formula & system & functional & result \\
\hline
single NO molecule on freestanding graphene with a pore formed by removing one six-carbon ring and substituting N for the 6 edge atoms & at the physisorption minimum & r2SCAN+rVV10 & distance of its centre of mass from the sheet's mid-plane 0.77 Å; lateral distance of its centre of mass from the defect's centre 0.01 Å; angle between the line from the molecule's N to its O and the normal that points away from the sheet 1 degrees; Bader charge of the molecule 0.34 e; shortest distance from the molecule's N to the sheet's N 2.84 Å; N-O bond length in the molecule 1.124 Å \\
one HF molecule on free-standing pristine monolayer InSe & in its physisorption well & r2SCAN+rVV10 & distance of its centre of mass from the sheet's mid-plane 5.26 Å; angle between the line from the molecule's F to its H and the normal that points away from the sheet 129 degrees; Bader charge of the molecule -0.05 e; shortest distance from the molecule's H to the sheet's Se 2.37 Å; F-H bond length in the molecule 0.940 Å; largest displacement of an atom of the sheet 0.07 Å \\